We ran RPBE on the monoclinic ScZrCo$_{2}$Si$_{2}$ (10$\bar{1}$) surface (space group P2$_{1}$/m, monoclinic) and found that its DFT (RPBE) adsorption energy for N* is -1.30 eV.